DFT results

According to r²SCAN+rVV10, the (110) zinc-blende TaC surface (10.2 Å thick) has a near-Fermi-level density of states (DOS, window half-width ≈ 0.2 eV) of 0.354 states/eV per atom.